Simulation summary

When trigonal ordered Ga₀.₅Al₀.₅As₀.₅Sb₀.₅ [P3m1] (ε_biax = -1.6% in the (0001) plane) is calculated with PBE, the strain normal to the (0001) plane is 0.657 %.
We ran PBE on rhombohedral ordered In₀.₆Al₀.₄As₀.₄Sb₀.₆ [R3m] (ε_biax = -1% in the (0001) plane) and found that its strain normal to the (0001) plane is 0.570 %.
When trigonal ordered HfSSe₀.₅Te₀.₅ [P3m1] (ε_biax = +2.4% in the (0001) plane) is calculated with PBE+D3(BJ), the strain normal to the (0001) plane is -1.528 %.
We ran PBE on rhombohedral ordered MgSn₀.₅Ge₀.₅O₃ [R3] (ε_biax = +0.5% in the (0001) plane) and found that its strain normal to the (0001) plane is -0.297 %.
We ran PBEsol on HfNb3WC5 [R3m] (-1% biaxial strain in the (0001) plane) and found that its strain normal to the (0001) plane is 0.739 %.
When rhombohedral ordered GaAs₀.₆Sb₀.₄ [R3m] (ε_biax = -0.5% in the (0001) plane) is calculated with PBE, the strain normal to the (0001) plane is 0.228 %.
When alpha-MoB₂ [P6/mmm] (ε_biax = -2% in the (0001) plane) is calculated with PBEsol, the strain normal to the (0001) plane is 2.075 %.
When β-ZrNI (ε_biax = -1.5% in the (0001) plane) is calculated with PBE+D3(BJ), the strain normal to the (0001) plane is 0.800 %.
We ran PBEsol on trigonal Mg₃P₂ [P3̄m1] (ε_biax = -0.5% in the (0001) plane) and found that its strain normal to the (0001) plane is 0.317 %.
We ran PBE on CuPt-ordered In₀.₅Ga₀.₅As [R3m] (ε_biax = +2.4% in the (0001) plane) and found that its strain normal to the (0001) plane is -1.183 %.
When trigonal NbSi₇C₈ [P3m1] (ε_biax = +3% in the (0001) plane) is calculated with PBEsol, the strain normal to the (0001) plane is -0.792 %.
We ran PBEsol on NiAs-type MoN (ε_biax = +2% in the (0001) plane) and found that its strain normal to the (0001) plane is -1.138 %.
When trigonal ordered Cd₀.₅Zn₀.₅O [P3m1] (ε_biax = -2% in the (0001) plane) is calculated with PBEsol, the strain normal to the (0001) plane is 1.892 %.
When rhombohedral Co₃NiSi₈ [R3̄m] (ε_biax = -3% in the (0001) plane) is calculated with PBEsol, the strain normal to the (0001) plane is 2.544 %.
When Zn2NiO3 [P-3m1] (-1% biaxial strain in the (0001) plane) is calculated with PBE, the strain normal to the (0001) plane is 0.936 %.
When rhombohedral CdMnO₂ [R3̄m] (ε_biax = +1.5% in the (0001) plane) is calculated with PBE (remark: not the ground state), the strain normal to the (0001) plane is -1.499 %.
We ran PBEsol on trigonal ordered Mg₀.₅Zn₀.₅O [P3m1] (ε_biax = +1% in the (0001) plane) and found that its strain normal to the (0001) plane is -1.211 %.
When α-Si₃N₄ [P31c] (ε_biax = -3.6% in the (0001) plane) is calculated with PBEsol, the strain normal to the (0001) plane is 2.358 %.
We ran r2SCAN on hexagonal Hf₃Al₃C₅ [P6₃/mmc] (ε_biax = +2% in the (0001) plane) and found that its strain normal to the (0001) plane is -0.943 %.
When ferroelectric LiNbO3 [R3c] (+1.5% biaxial strain in the (0001) plane) is calculated with PBE, the strain normal to the (0001) plane is -0.784 %.
When trigonal ordered InSe₀.₇₅S₀.₂₅ [P3m1] (ε_biax = -2.4% in the (0001) plane) is calculated with PBE+D3(BJ), the strain normal to the (0001) plane is 1.796 %.
When trigonal Hf₃CN₂ [P3̄m1] (ε_biax = +1.6% in the (0001) plane) is calculated with PBE, the strain normal to the (0001) plane is -1.005 %.
We ran PBEsol on rhombohedral LiBiTi₂O₆ [R3] (ε_biax = -1.5% in the (0001) plane) and found that its strain normal to the (0001) plane is 0.961 %.
We ran PBEsol on rhombohedral Sn₃Ge₄Se₄Te₃ [R3m] (ε_biax = +2.4% in the (0001) plane) and found that its strain normal to the (0001) plane is -2.553 %.
We ran PBE on B2NP [R3m] (-2% biaxial strain in the (0001) plane) and found that its strain normal to the (0001) plane is 0.517 %.
We ran PBE+D3(BJ) on trigonal ordered NbS₁.₅Se₀.₅ [P3m1] (ε_biax = -1% in the (0001) plane) and found that its strain normal to the (0001) plane is 0.467 %.
When rhombohedral Ti₂Zr₂MoC₅ [R3m] (ε_biax = +1.5% in the (0001) plane) is calculated with PBEsol, the strain normal to the (0001) plane is -0.966 %.
When trigonal Nb₃MoS₇Se [P3m1] (ε_biax = +1.5% in the (0001) plane) is calculated with PBE+D3(BJ), the strain normal to the (0001) plane is -0.553 %.
When SnC [R3m] (+1.5% biaxial strain in the (0001) plane) is calculated with PBE, the strain normal to the (0001) plane is -0.493 %.
When hexagonal VReS₄ [P6̄m2] (ε_biax = +1.5% in the (0001) plane) is calculated with PBE+D3(BJ), the strain normal to the (0001) plane is -0.374 %.
When hexagonal KAs₄O₆I [P6/mmm] (ε_biax = +0.5% in the (0001) plane) is calculated with PBE, the strain normal to the (0001) plane is -0.340 %.
When trigonal ordered Zn₀.₂₅Cd₀.₂₅Hg₀.₅S₀.₅Te₀.₅ [P3m1] (ε_biax = -2% in the (0001) plane) is calculated with LDA, the strain normal to the (0001) plane is 1.565 %.